{"formula": "single interstitial Co atom in a-Si4O5N2", "case": "charge 0, mean over cells", "xc": "r²SCAN", "remark": "a learned potential made the glass; charge or spin leaves the guest in some cells", "Q_Bader(Co) at the initial minimum of the migration path [e]": 0.56, "total magnetisation at the starting point of the migration path [μB]": 1, "d_min(Co–X), X = any atom, migration initial state [Å]": 1.85, "strain energy of the glass in the initial state of migration [eV]": 3.08}
{"formula": "extra Co atom in amorphous SiO2 with one OH group per six Si", "case": "charge +1, mean over cells", "xc": "r²SCAN", "remark": "the glass is a bond-switching model", "Q_Bader(Co) at the initial minimum of the migration path [e]": 0.82, "total magnetisation at the starting point of the migration path [μB]": 2, "d_min(Co–X), X = any atom, migration initial state [Å]": 2.02, "strain energy of the glass in the initial state of migration [eV]": 0.55}
{"formula": "bare Co(0001)", "case": "surface Co atom (bonded to 9 Co, and to Al of the adsorbate; level with the adsorbate-free surface's top heavy atom; one of 3 alike) beside the adsorbed product of the step AlMe3 → AlMe2* + Me*, coverage 1.19 per nm²", "xc": "r2SCAN on r2SCAN+rVV10 geometries", "remark": "the product may have lower forms", "atoms-in-molecules (AIM) charge on Co in the ground state [e]": -0.33, "net Bader charge of the core-ionized cobalt atom, core-hole charge included [e]": -0.35, "local spin moment ms(Co) in the ground state [μB]": 1.73, "μ_spin(Co) with the core hole [μB]": 0.43, "range of initial-state Co 2p3/2 core-level shifts among like atoms (max − min) [eV]": 0.09}
{"formula": "single interstitial Co atom in a-Al2SiO5", "case": "charge +2, mean over cells' lowest sites", "xc": "r²SCAN", "remark": "a learned potential made the glass", "Co Bader charge [e]": 1.39, "N↑ − N↓ [μB]": 3}
{"formula": "monoclinic ZrO2(-111) hydroxylated to 4.5 bridged OH groups/nm²", "case": "Co atom (in C12H10Co2O6; bonded to 6 C and Co) of reacted dicobalt hexacarbonyl tert-butylacetylene (rearranged), coverage 0.75 per nm²", "xc": "r2SCAN on r2SCAN+rVV10 geometries", "remark": "other products may be lower", "atoms-in-molecules (AIM) charge on Co in the ground state [e]": 0.57, "net Bader charge of the core-ionized cobalt atom, core-hole charge included [e]": 0.42, "Bader electrons gained by the adsorbate upon core-hole creation (overestimates the charge transfer)": 0.15}